r2SCAN+rVV10 predicts that bis(ethylcyclopentadienyl)ruthenium adsorbed on a full inhibitor layer of pyrrole (bound by pyrrole → C4H4N* + ½ H2; 4.0 per nm²) on Cu(111) (clean surface) (supercell area of 1.48 nm²) has a d<sub>min</sub>(H_molecule–N_inhibitor) of 2.52 Å, an elevation of the precursor's Ru above the highest non-hydrogen atom of the undisturbed layer of 2.0 Å and a Q<sub>Bader</sub>(adsorbate) of 0.04 e.
rev-vdW-DF2//r2SCAN+rVV10 predicts that Ge2H6 adsorbed on Si(100)-(2×1), with one Cl on each dimer atom (1.18 nm² cell) (remark: not checked against measurements) has a molecular adsorption energy (negative if bound) of -0.23 eV.
ωB97M-V//r2SCAN+rVV10 gives the reaction Hf* + F* + Hacac(g) → Hf(acac)* + HF(g) at a top Hf atom (originally bonded to 6 F) on HfF<sub>4</sub>(100) surface (cell area 1.52 nm²) (remark: not checked against measurements) a reaction energy of the ligand uptake step of -1.35 eV.
B2GP-PLYP-D3(BJ)//ωB97X-D3(BJ) gives the gas-phase dissociative ionization e⁻ + Mo(NtBu)2Cl2 → Mo(NtBu)2Cl + Cl⁺ + 2 e⁻ (remark: not checked against measurements; spin-contaminated) a thermochemical threshold at 0 K of 17.46 eV.
RPBE on rescaled rev-vdW-DF2 geometries predicts that substitutional I at the Si site 4.2 Å below the Ru/Si-terminated CsCl-type RuSi(110) surface (remark: the same calculation in rev-vdW-DF2 missed its lab check on pure metals) has a reaction energy for substituting I for Si, consuming HI(g) and yielding ½ H<sub>2</sub>(g) and Si(s) of 5.66 eV.
LDA predicts that perovskite SrTiO<sub>3</sub>:Al,Nb (1 Al_Ti + 1 Nb_Ti per 8 f.u.) (most stable configuration found, fully relaxed, Pm symmetry, pseudocubic a ≤ b ≤ c, clamped single-domain values at 0 K) (remark: the same calculation in r2SCAN+rVV10 missed its lab check; functionals disagree over twofold along one direction; the cell is polar, so this may be a frozen ferroelectric's response; omits the quantum motion that keeps real SrTiO3 non-polar) has a minimum eigenvalue of the total (electronic + ionic) dielectric tensor of 151, an intermediate principal value of the static permittivity tensor of 187 and an ε<sub>static</sub> (largest eigenvalue) of 187.
r2SCAN + dilute-defect thermodynamics gives Os on the Al site in Os<sub>2</sub>Al<sub>3</sub> (No. 139) (crystallographic site with 2 equivalent positions per conventional cell, site point group 4/mmm (D_4h)) (remark: not checked against measurements; uses lower magnetic states in which it wasn't relaxed) an Arrhenius formation energy at 300 °C at exact stoichiometry of 1.33 eV, an effective formation energy at 300 °C with 0.2 at.% excess Al of 2.67 eV and an effective formation energy at 300 °C with 0.2 at.% excess Os of 0.00 eV.
r2SCAN-D4/SMD//B3LYP-D4 gives the aqueous cleavage of the Hf-N bond of Hf(OH)3-NH2 (a cluster model of the oxidised surface of a nitride of Hf) by acid hydrolysis with H3O⁺ (3 further explicit waters, etchant at 1 mol/L, hydrolysis) (remark: this method missed its lab check; the metal has fewer neighbors than in many solids, so may react far more easily than its film; the metal may hold too few waters; ωB97M-V's barriers on metals are below measured ones) a Gibbs energy of activation at 25 °C taken as the largest increase from the reactants or any preceding minimum of 46.1 kJ mol⁻¹ and a log10 k (Eyring, per bond, k in s⁻¹, 25 °C, 1 M etchant) of 4.7.
r2SCAN with HSE06 band edges predicts that a vanadium substitutional on Si in 4H-SiC (No. 186) (at the 2a Wyckoff position with 4 C nearest neighbours, average distance 1.88 Å) (remark: less sure for a partly filled d or f shell; the host's gap may be too narrow; this method missed its lab check) has a trap level E<sub>t</sub> − E<sub>v</sub> (+1/0) of 1.47 eV, a trap depth E<sub>c</sub> − E<sub>t</sub> (+1/0) of 1.66 eV, a trap level E<sub>t</sub> − E<sub>v</sub> (0/−1) of 2.22 eV and a trap depth E<sub>c</sub> − E<sub>t</sub> (0/−1) of 0.92 eV.
r2SCAN+rVV10 predicts that pseudomorphic Pd on Ir(100) (remark: this method missed its lab check on wetting) has an energy released per atom on forming the first monolayer from free gas-phase atoms (positive if exothermic) of 4.99 eV and an energy per atom to bury the first monolayer beneath the top substrate layer of 1.03 eV.
r2SCAN+rVV10 predicts that the reaction 1/2 Cl2(g) → Cl(surface) on monolayer MoS<sub>2</sub> with 11.5 Cl per nm² adsorbed (cell area 1.40 nm²) (remark: not checked against measurements; a rebuilt layer, which a real surface needn't reach) has a ΔE<sub>r</sub> averaged over coverage from 0 to this value of -0.04 eV and a ΔE<sub>r</sub> averaged over the coverage interval starting at 8.6 nm⁻² and ending at this coverage of -0.22 eV.
r2SCAN+rVV10 gives one Zn atom on free-standing monolayer 1H-MoS2 with a 21.8° tilt boundary of pentagons and heptagons, with S-S bonds (where it lands) a net Bader charge of Zn of 0.15 e, a Hirshfeld spin population of Zn, N↑ − N↓ of 0.00 Bohr magnetons, a net spin magnetization of 0 Bohr magnetons and a shortest zinc–sulfur distance of 3.12 Å.
transition-state theory on ωB97M-V//r2SCAN+rVV10 gives (1,3-cyclohexadiene)(p-cymene)ruthenium adsorbed on amorphous Al2O3 with 7.2 OH per nm² (1.11 nm² cell) (remark: not checked against measurements; includes a surface proton's move; one patch of a glass that a learned potential made; the slab has a lower form) a k<sub>B</sub> T² d ln k<sub>des</sub>/dT for molecular desorption at 250 °C of 1.29 eV, a log10[k<sub>des</sub>,mol (s⁻¹)] at 150 °C of 3.1, a log10[k<sub>des</sub>,mol (s⁻¹)] at 250 °C of 6.1, a log10[k<sub>des</sub>,mol (s⁻¹)] at 350 °C of 8.1 and a log10[k<sub>des</sub>,mol (s⁻¹)] at 450 °C of 9.5.
HSE06 on r2SCAN geometries predicts that an O atom (bonded to 2 In and 2 Ga; 3.09 Å from the defect) at interstitial H (charge +1; as a hydroxyl; nearest metals Zn at 2.3 Å, In at 2.6 Å, Ga at 2.6 Å, Zn at 2.7 Å and In at 3.0 Å) in a-InGaZnO<sub>4</sub> (cooling rate 270 K/ps) (remark: such values missed their lab check; a learned potential made the glass) has a ¹⁷O QCC (C_Q) of 3.03 MHz.
DD-r2SCAN gives a Hf vacancy defect in monoclinic HfO<sub>2</sub> (No. 14) (total magnetic moment 0 μB for q = -2 and 1 μB for q = -3, metastable configuration at q = -3) (remark: one charge is never the lowest (negative U); a lower electronic state was found; such values missed their lab check) a relaxation energy in charge state -2, from the equilibrium geometry of charge state -3 of 3.09 eV and a relaxation energy in charge state -3, from the equilibrium geometry of charge state -2 of 4.39 eV.
HSE06 predicts that a Sb substitutional on N in β-Si<sub>3</sub>N<sub>4</sub> (No. 176) (charge -3, spin 1/2, on the N site with 3 Si at a mean 1.74 Å, about C1 symmetry, nucleus: Sb with 3 Si at 2.39 to 2.69 Å, part of the defect and with the most spin) (remark: this charge is never the stable one; the isotropic part lacks core polarization) has an isotropic HFCC a<sub>iso</sub> of antimony-121 of -130 MHz and an anisotropic HFCC A<sub>dip</sub>(¹²¹Sb) (with A∥ = A<sub>iso</sub> + 2A_dip) of 271 MHz.
r2SCAN+rVV10//rev-vdW-DF2 predicts that the reaction Ti(Cp)* → Ti(cyclo[CCHCHCHCH])* + H* on Si-terminated TiSi(210) (axes b < c < a) (remark: the same calculation in rev-vdW-DF2 missed its lab check; the barrier may be too low, as DFT didn't follow the whole path) has a transition-state energy relative to the adsorbed reactant of 1.09 eV.
r2SCAN+rVV10 on rescaled rev-vdW-DF2 geometries predicts that substitutional Ag at the Ir site 4.4 Å below the Al/Ir-terminated IrAl(110) surface (remark: the same calculation in rev-vdW-DF2 missed its lab check on pure metals) has an E<sub>f</sub>(Ag_Ir) with respect to solid Ag and Ir of 2.49 eV.
HSE06 predicts that B on Mg's site in MgO (Fm-3m) (charge 0, spin 1/2, about C3v symmetry, nucleus: O with 6 Mg at 2.09 to 2.12 Å, 2.99 Å from the atom with the most spin) has a smallest-magnitude principal value of the ¹⁷O hyperfine tensor of -7.13 MHz, a ¹⁷O A-tensor eigenvalue of intermediate magnitude of -7.13 MHz, a ¹⁷O principal hyperfine coupling constant (largest in magnitude) of -8.20 MHz and a core spin-polarisation contribution to A<sub>iso</sub>(¹⁷O) of -0.15 MHz.
PBEsol on HSE06 geometries predicts that Al on the N site in AlN (charge 0, spin 1, about C3v symmetry, nucleus: Al with 3 N at 1.90 Å and 1 Al at 2.29 Å, 2.29 Å from the atom with the most spin) has a ²⁷Al C<sub>Q</sub> of 0.14 MHz and a site spin magnetisation (Voronoi-cell integration) of -0.001 electrons.
HSE06 at r2SCAN's lattice gives N at a substitutional site in diamond (C) (trigonal C_3v center, charge q = 0) an average distance between the defect N atom and 3 neighboring C atoms of 1.470 Å.
rev-vdW-DF2 gives Me-amd loss from adsorbed Al(Me-amd)(C<sub>2</sub>H<sub>5</sub>)<sub>2</sub>, giving Al(C<sub>2</sub>H<sub>5</sub>)<sub>2</sub>* + Me-amd*, on Al/Co-terminated CoAl(110) (Me-amd: N,N'-dimethylacetamidinate) (remark: this method missed its lab check) a transition-state energy relative to the adsorbed reactant of 0.12 eV and an apparent activation barrier, referenced to the gas-phase reactant of -1.81 eV.
RPBE//rev-vdW-DF2 predicts that the decomposition of chemisorbed or physisorbed Hf(NH<sub>2</sub>)I to surface-bound Hf(NH)I and H on Hf/N-terminated HfN(100) (remark: this method puts whole depositions too far uphill; the program warned about an electronic state) has a ΔE<sub>r</sub> (each adsorbed species calculated separately) of -0.44 eV.
optB88-vdW//r2SCAN+rVV10 predicts that the reaction O-[C3H9Si]* + HfCl4 → O-HfCl3* + [C3H9Si]Cl at a full inhibitor layer of (dimethylamino)trimethylsilane (bound by SiMe3(NMe2) + H* → SiC3H9* + C2H7N; 2.8 per nm²) on model native oxide of Cu: Cu<sub>2</sub>O(100), bridging OH coverage 5.6 per nm² (supercell area of 1.43 nm²) (remark: not checked against measurements) has a TS energy relative to separated reactants of 1.79 eV and a transition-state energy relative to the adsorbed state of 2.28 eV.